r2SCAN+U predicts that rhombohedral CoMn2ReO6 (cobalt manganese rhenium oxide) [R3] has a formation energy from the elements of -1.78 eV atom⁻¹.
r²SCAN gives CaLaIr4 [F-43m] (no spin) a compression modulus of 183 GPa.
PBEsol+U+V (U and V by linear response) predicts that rhombohedral CoSiO3 [R-3] has a PBEsol+U+V band gap of 4.85 eV.
r²SCAN predicts that hexagonal YNbC2 (yttrium niobium carbide) [P6_3/mmc] (NM calculation) has a formation energy from the elements of -0.50 eV atom⁻¹.
r²SCAN gives hexagonal Gd-Co-Ni compound GdCo2Ni3 [P6/mmm] a total magnetic moment per atom of 0.45 Bohr magnetons per atom.
LDA predicts that monoclinic Mn2PtO6 (manganese platinum oxide) [C2/m] has a formation energy from the elements of -1.53 eV atom⁻¹.
HSE predicts that rhombohedral CsLuZn3Te5 (cesium lutetium zinc telluride) [R3m] has a calculated band gap of 1.91 eV.
r²SCAN predicts that tetragonal Fe2Ir2H (iron iridium hydride) [I4/mmm] has a ρ of 14.78 g/cm3, a decomposition energy ΔEd (compound minus competing phases) of 73 meV/atom, a cohesive energy (E_coh) of 5.27 eV atom⁻¹ and an electronic DOS g(EF) of 0.34 per eV per atom.